Compound, Space group, System, Method, Remark, Result
dissociative electron attachment to gas-phase CF3CH=CHF forming CF3CHCH⁻ + F, -, "parent molecule: (E)-1,3,3,3-tetrafluoropropene", PBE0-D3(BJ)//ωB97X-D3(BJ), not checked against measurements, thermochemical threshold energy at 0 K 3.81 eV
PdCu4, P42/m, r2SCAN structure, r2SCAN + Boltzmann transport with a constant mean free path, "this method missed its lab check; the bands' parts of the mean Hall coefficient nearly cancel, so unequal scattering could change even its sign", apparent carrier density from the size of the mean Hall coefficient at 295 K 26.8 ×10²² cm⁻³; Hall mobility at 295 K per nm of mean free path 0.236 cm²/(V s)
reaction [RuF5]2(g) + 11/2 SiH3N(CH3)2(g) → Ru2Si3(s) + 5/2 SiF4(g) + 11/2 CH3NCH2(g) + 11 H2(g), -, -, ωB97M(2) with measured sublimation enthalpies and rev-vdW-DF2's formation energy of the solid, the same calculation in ωB97M-V missed its lab check, reaction enthalpy at 298 K -18.13 eV
"hydroxylated monoclinic ZrO2(-111), with 4.5 bridging OH per nm²", -, "reaction O-H* + HfCp(OMe)3 → O-Hf(OMe)3* + CpH (HfCp(OMe)3 = (cyclopentadienyl)trimethoxohafnium), 1.33 nm² cell", ωB97M-V//r2SCAN+rVV10, r2SCAN+rVV10 missed its lab check on barriers, transition-state energy (relative to the separated reactants) -2.61 eV